Calculated properties

calcium platinum silicide Ca₂PtSi₂ in Immm, (013) slab by DFT (r2SCAN) -> work function 3.46 eV
calcium palladium silicide CaPd₃Si₂ in C2/m, (113̄) slab by DFT (r2SCAN) -> work function 4.20 eV
Ti2S3 in C2/m, (010) surface by DFT (r2SCAN) -> work function 4.59 eV
CoAlSi in Pnma, (101) surface, no spin by DFT (r2SCAN) -> work function 4.19 eV